Calculated properties

Q: What does LAK on r2SCAN geometries give for a Ga atom (bonded to 4 O; 3.66 Å from the defect) at an O vacancy with one H 3.4 Å away (charge +1; as H on metal; the missing O was bonded to 1 In and 3 Ga; the metals nearest to the vacant site are Ga at 1.8 Å, Ga at 2.0 Å, Ga at 2.2 Å, In at 2.7 Å and Ga at 3.3 Å) in amorphous InGaO_x (In/Ga = 1/2) (remark: such values missed their lab check; a learned potential made the glass)?
A: The quadrupole coupling C_Q of ⁷¹Ga is 16.8 MHz.

Task: estimate the HSE06 on r2SCAN geometries result for a Ga atom (bonded to 4 O at 1.83 to 1.88 Å) (the higher in coupling of 2 such) in amorphous GaZnO_x (Ga/Zn = 1/1) (defect-free, quenched sample 8) (remark: such values missed their lab check; a learned potential made the glass).
Answer: quadrupole coupling C_Q of ⁷¹Ga 13.7 MHz